Simulation summary

| Crystal | System | Functional | Remark | Result |
|---|---|---|---|---|
| amorphous TiO2 | Mo on Ti's site | DFT-HSE06 | this method failed its lab check; a learned potential made the glass | standard deviation over sites of the transition level above valence band (+2/+1) 0.14 eV; standard deviation over sites of the transition level above valence band (+1/0) 0.13 eV; standard deviation over sites of the transition level above valence band (0/-1) 0.12 eV |
| glassy Zr–O (33.3 at.% Zr and 66.7 at.% O) | holes trapped by the film itself | DFT-HSE06 | this method failed its lab check; a learned potential made the glass | standard deviation over sites of the transition level above valence band (+2/+1) 0.25 eV; standard deviation over sites of the transition level above valence band (+1/0) 0.06 eV; standard deviation over sites of the transition level above valence band (+2/0) 0.14 eV |